First-principles data

Crystal  Symmetry  Case  Method  Remark  Surface energy [J/m2]
hexagonal SrPd$_2$Al  P6$_3$/mmc  (10$\bar{1}$0) slab, 7.5 Å film  GAM  doubtful: it includes the strain energy of another functional's geometry  0.9
B4P2AsSb  Cm  (010) surface, 8.4 Å film  GGA-PBEsol  -  1.6
tetragonal BeAg2SnS4 (100)  I-4, #82  8.4 Å thick layer  r2SCAN+D3(BJ)  doubtful: it includes the strain energy of another functional's geometry  1.0
hexagonal Ca$_2$Pd$_6$As$_3$  P$\bar{6}$2m  (10$\bar{1}$0) slab, 18.9 Å film  HSE06  doubtful: it includes the strain energy of another functional's geometry  0.9
tetragonal TaNb$_4$Si$_3$  I4/mcm  (100) slab, 10.0 Å film  HSEsol  doubtful: it includes the strain energy of another functional's geometry  3.0
tetragonal YbFe$_4$Ge$_2$  P4$_2$/mnm  (100) slab, 3.5 Å film  HSE03  doubtful: it includes the strain energy of another functional's geometry  1.4
hexagonal PdSn  P6$_3$/mmc  (10$\bar{1}$0) slab, 3.5 Å film  r2SCAN+rVV10  -  1.2
SrMg2Zn2  I4/mmm  (100) surface, 11.0 Å film  r²SCAN  -  0.8
tetragonal TaPt$_2$  I4/mmm  (110) slab, 9.5 Å film  HSE06  doubtful: it includes the strain energy of another functional's geometry  2.0
Sr3BiS4  I4/mmm  (100) surface, 6.0 Å film  MACE-MPA-0 (machine-learned potential)  -  0.2
orthorhombic Cd$_2$OSe  Cmc2$_1$  (100) slab, 7.5 Å film  r2SCAN+D3(BJ)-ATM  doubtful: it includes the strain energy of another functional's geometry  0.5
rhombohedral RhPd$_4$  R$\bar{3}$m  (10$\bar{1}$1) slab, 9.4 Å film  rev-vdW-DF2  doubtful: it includes the strain energy of another functional's geometry  2.1